According to r²SCAN, orthorhombic NaSiON (space group Pca21, orthorhombic) has a ρ_calc of 2.92 g/cm3, a decomposition energy ΔE_d (compound minus competing phases) of -34 meV/atom and a cohesive energy of the solid of 5.26 eV atom⁻¹. At the r²SCAN level, hexagonal CaCo2Zn3 (space group P6/mmm, hexagonal) shows a ρ_calc of 6.11 g/cm3, a decomposition energy ΔE_d (compound minus competing phases) of 131 meV/atom, a cohesive energy of the solid of 2.72 eV atom⁻¹ and a D(E_F) of 0.35 per eV per atom. According to r²SCAN, cubic Cr3Ga (space group Pm-3n, cubic) has a ρ_calc of 6.53 g/cm3, a cohesive energy of the solid of 3.33 eV atom⁻¹ and a D(E_F) of 0.41 per eV per atom. At the r²SCAN+U level, orthorhombic KZrVF7 (space group Pnna, orthorhombic) shows a ρ_calc of 3.72 g/cm3 and a decomposition energy ΔE_d (compound minus competing phases) of 7 meV/atom. When LaAs2 (high-temperature LaAs2 type (above 750 C), C2/c) is measured, the density is 6.389 g/cm³ (B2/b setting, gamma = 135.16 deg, X-ray diffraction). According to r²SCAN, triclinic lanthanum diarsenide (space group P-1, triclinic) has a ρ_calc of 6.26 g/cm3, a decomposition energy ΔE_d (compound minus competing phases) of 34 meV/atom, a cohesive energy of the solid of 4.43 eV atom⁻¹ and a D(E_F) of 0.25 per eV per atom. According to r²SCAN, tetragonal Hf9Ni11 (space group I4/m, tetragonal) has a ρ_calc of 12.17 g/cm3, a decomposition energy ΔE_d (compound minus competing phases) of 76 meV/atom, a cohesive energy of the solid of 5.85 eV atom⁻¹ and a D(E_F) of 0.50 per eV per atom. At the r²SCAN level, monoclinic MnPt(CN)2 (space group C2/m, monoclinic) shows a ρ_calc of 6.83 g/cm3, a decomposition energy ΔE_d (compound minus competing phases) of 296 meV/atom, a cohesive energy of the solid of 5.58 eV atom⁻¹ and a D(E_F) of 0.09 per eV per atom. At the r²SCAN+rVV10 level, TlAuBr4 (space group C2/m) shows a ρ_calc of 6.31 g/cm3, a decomposition energy ΔE_d (compound minus competing phases) of 17 meV/atom and a cohesive energy of the solid of 2.45 eV atom⁻¹. Experimentally, BaUO4 (orthorhombic, Pbcm) has a density of 7.56 g/cm³ (298 K). At the r²SCAN level, tetragonal barium monouranate (space group I41/a, tetragonal) shows a ρ_calc of 7.76 g/cm3 and a cohesive energy of the solid of 6.34 eV atom⁻¹. According to r²SCAN, orthorhombic GdPd5Ag2 (space group Immm, orthorhombic) has a ρ_calc of 11.22 g/cm3, a decomposition energy ΔE_d (compound minus competing phases) of 58 meV/atom, a cohesive energy of the solid of 4.19 eV atom⁻¹ and a D(E_F) of 0.32 per eV per atom. At the r²SCAN level, LiMnSiO4 (space group Imma) shows a ρ_calc of 3.91 g/cm3, a decomposition energy ΔE_d (compound minus competing phases) of 88 meV/atom and a cohesive energy of the solid of 5.46 eV atom⁻¹. At the r²SCAN level, CsBrCl2 (space group Pa-3) shows a ρ_calc of 3.02 g/cm3, a decomposition energy ΔE_d (compound minus competing phases) of 11 meV/atom and a cohesive energy of the solid of 2.41 eV atom⁻¹.